Simulation summary

DFT (r2SCAN) run on HfZr2Ni4Sb4 (space group I-42m) finished: magnetization M = 0.0 μB per atom
r2SCAN+U run on Li4 O10 Ti2 V3 (space group P1̄) finished: magnetization M = 0.0 μB per atom